## H-transfer step from adsorbed SiH₂F to the Ru(0001) surface, SiH₂F* → SiHF* + H*
rev-vdW-DF2 results
remark: not checked against measurements; a bond is so stretched that an adsorbate may be little more than its pieces
surface reaction energy ΔE, each adsorbate in its own cell: -0.19 eV

## reaction Co(EtCp)2* → Co(EtCp)* + (EtCp)* on Al/Co-terminated CoAl(110)
rev-vdW-DF2 results
remark: this method puts whole depositions too far uphill
surface reaction energy ΔE, each adsorbate in its own cell: -1.36 eV

## reaction Mo(C6H6)* → Mo(cyclo[CCHCHCHCHCH])* + H* on Si-terminated hexagonal MoSi2(10-11)
RPBE//rev-vdW-DF2 results
remark: this method puts whole depositions too far uphill
surface reaction energy ΔE, each adsorbate in its own cell: 0.45 eV

## F-transfer step from adsorbed AlF₃ to the Ir(111) surface, AlF₃* → AlF₂* + F*
RPBE//rev-vdW-DF2 results
remark: this method puts whole depositions too far uphill
surface reaction energy ΔE, each adsorbate in its own cell: 0.96 eV

## surface dissociation step C₂H₆(ad) → 2 CH₃(ad) on HfN(100), Hf/N termination
optB88-vdW//rev-vdW-DF2 results
remark: not checked against measurements; the program warned about an electronic state
surface reaction energy ΔE, each adsorbate in its own cell: -0.64 eV

## the reaction cyclo[C(CCH2)CHCHCHCH]* → cyclo[C(CCH)CHCHCHCH]* + H* on Al/Ir-terminated IrAl(110)
RPBE//rev-vdW-DF2 results
remark: not checked against measurements
surface reaction energy ΔE, each adsorbate in its own cell: -0.13 eV

## reaction MoHCp2* → MoCp2* + H* on Mo/N-terminated β-Mo2N(001)
r2SCAN+rVV10//rev-vdW-DF2 results
remark: this method puts whole depositions too far uphill
surface reaction energy ΔE, each adsorbate in its own cell: -0.17 eV

## amorphous SiO2 with 4.1 OH per nm², reaction O-H* + Ru(PhEt)(Et-chd) → O-Ru(PhEt)(Et-chd·H)* (Ru(PhEt)(Et-chd) = (1-ethyl-1,4-cyclohexadiene)(ethylbenzene)ruthenium), 1.45 nm² cell
r2SCAN+rVV10 results
remark: not checked against measurements; one patch of a glass that a learned potential made; the slab has a lower form
reaction energy from the separated reactants to the adsorbed products: -1.47 eV

## reaction RhO(Cp)* → Rh(Cp)* + O* on Rh(111)
RPBE//rev-vdW-DF2 results
remark: this method puts whole depositions too far uphill
surface reaction energy ΔE, each adsorbate in its own cell: -0.36 eV

## bare Pt(111), reaction Si(nPr)(OMe)3 → Si(nPr)(OMe)2* + OMe* (Si(nPr)(OMe)3 = trimethoxy(propyl)silane), 1.07 nm² cell
optB88-vdW//r2SCAN+rVV10 results
remark: not checked against measurements; its electronic state is in doubt
reaction energy from the separated reactants to the adsorbed products: -0.49 eV

## reaction AlH2(iPr-amd)* → AlH(iPr-amd)* + H* on Co(0001), iPr-amd: N,N'-diisopropylacetamidinate
optB88-vdW//rev-vdW-DF2 results
remark: this method puts whole depositions too far uphill
surface reaction energy ΔE, each adsorbate in its own cell: 0.17 eV

## mono-H-terminated Si(111), one H per top-layer Si, etch step (*Si)SiCl3 + H(g) → *Si• + SiHCl3(g) (H• breaking the last Si-Si back bond), lateral cell area of 1.15 nm²
r2SCAN+rVV10 results
remark: not checked against measurements
ΔE_rxn (separated reactants → separated products): -0.90 eV
reaction energy from the separated reactants to the adsorbed products, before desorption: -1.20 eV
desorption energy of the gaseous reaction product: 0.29 eV

## reaction Cu(hfac)* + H* → Cu* + Hhfac* on Al-terminated θ-CuAl2(001), Hhfac: hexafluoroacetylacetone (enol), hfac: hexafluoroacetylacetonate
rev-vdW-DF2 results
remark: this method puts whole depositions too far uphill; the surface itself rearranges
surface reaction energy ΔE, each adsorbate in its own cell: 0.34 eV

## Nb(CH₃)Cl* → Nb(CH₃)* + Cl* on the Si-terminated NbSi₂(101̄2) surface
RPBE//rev-vdW-DF2 results
remark: this method puts whole depositions too far uphill
surface reaction energy ΔE, each adsorbate in its own cell: 0.23 eV

## bare Cu(111), reaction [C5HF6O2]* + Ru(tmm)(CO)3 → [C5HF6O2]Ru(tmm)(CO)2* + CO (Ru(tmm)(CO)3 = tricarbonyl(trimethylenemethane)ruthenium) at a full inhibitor layer of hexafluoroacetylacetone (enol) (bound by Hhfac → C5HO2F6* + ½ H2; 2.7 per nm²), 1.48 nm² cell
r2SCAN+rVV10 results
remark: not checked against measurements
reaction energy from the separated reactants to the adsorbed products: 1.59 eV

## the reaction MoO2Br* → MoO2* + Br* on Mo(321)
rev-vdW-DF2 results
remark: this method puts whole depositions too far uphill
surface reaction energy ΔE, each adsorbate in its own cell: -0.84 eV